Relaxed structures from a DFT study of the reaction (CH3)2NNH2* → N(CH3)2* + NH2* on Ru(0001) precovered with 4.9 C2H5 per nm²

They can include metastable forms and reference structures, such as a clean host or a free molecule. Learned potentials proposed many of the starting structures, and made any amorphous part.

A slab (C10H25Ru64), relaxed in rev-vdW-DF2 with the first 32 atoms held:
99
Lattice="10.8425 0 0 -5.4212 9.3898 0 0 0 25" pbc="T T F"
Ru 0 1.565 6
Ru 2.711 1.565 6
Ru 5.421 1.565 6
Ru 8.132 1.565 6
Ru -1.355 3.912 6
Ru 1.355 3.912 6
Ru 4.066 3.912 6
Ru 6.777 3.912 6
Ru -2.711 6.26 6
Ru 0 6.26 6
Ru 2.711 6.26 6
Ru 5.421 6.26 6
Ru -4.066 8.607 6
Ru -1.355 8.607 6
Ru 1.355 8.607 6
Ru 4.066 8.607 6
Ru 1.355 0.783 8.138
Ru 4.066 0.783 8.138
Ru 6.777 0.783 8.138
Ru 9.487 0.783 8.138
Ru 0 3.13 8.138
Ru 2.711 3.13 8.138
Ru 5.421 3.13 8.138
Ru 8.132 3.13 8.138
Ru -1.355 5.477 8.138
Ru 1.355 5.477 8.138
Ru 4.066 5.477 8.138
Ru 6.777 5.477 8.138
Ru -2.711 7.825 8.138
Ru 0 7.825 8.138
Ru 2.711 7.825 8.138
Ru 5.421 7.825 8.138
Ru -4.045 8.592 10.241
Ru 1.366 8.62 10.248
Ru 8.138 1.548 10.268
Ru 0.008 1.563 10.261
Ru 2.704 1.581 10.261
Ru 5.443 1.559 10.259
Ru -1.352 3.923 10.265
Ru 1.363 3.931 10.251
Ru 4.058 3.915 10.275
Ru 6.782 3.925 10.297
Ru -2.705 6.255 10.252
Ru 0.005 6.251 10.274
Ru 2.712 6.251 10.289
Ru 5.441 6.25 10.277
Ru -1.352 8.595 10.281
Ru 4.067 8.598 10.268
Ru 1.365 0.757 12.316
Ru 4.05 0.804 12.305
Ru 0.003 3.139 12.326
Ru 5.411 3.124 12.312
Ru 8.146 3.104 12.324
Ru -1.353 5.516 12.316
Ru 1.358 5.457 12.329
Ru 4.057 5.491 12.331
Ru 0.014 7.808 12.346
Ru 2.696 7.832 12.346
Ru 5.444 7.831 12.328
Ru 6.77 0.716 12.373
Ru 9.51 0.868 12.355
Ru 2.771 3.126 12.37
Ru 6.761 5.445 12.414
Ru -2.747 7.828 12.379
C -1.262 2.192 14.1
C 3.814 2.407 14.124
C -3.836 8.589 14.076
C 1.268 8.786 14.104
H 1.371 0.349 14.151
H 3.992 1.267 14.205
H -0.451 3.017 14.214
H 0.458 7.958 14.222
H 5.952 8.164 14.247
H 4.854 2.81 14.327
H 8.628 2.807 14.279
H 2.228 8.172 14.28
C 6.533 5.064 14.541
H 6.639 3.979 14.715
H 4.34 5.308 14.66
H 7.435 5.517 14.983
C 5.267 5.561 15.23
H 1.992 2.242 15.32
C 6.49 0.234 15.385
H 9.185 0.418 15.355
H 7.081 1.159 15.376
C 9.775 1.343 15.374
C 2.972 2.737 15.371
H 2.786 3.817 15.444
H 5.251 6.652 15.36
C -3.08 8.338 15.394
H -2.121 8.874 15.391
H 5.435 0.523 15.48
H -0.013 1.053 15.472
H -2.859 7.271 15.527
H 5.136 5.105 16.232
H 9.501 1.911 16.282
H 3.479 2.409 16.297
H -3.664 8.678 16.269
H 1.342 9.05 16.289
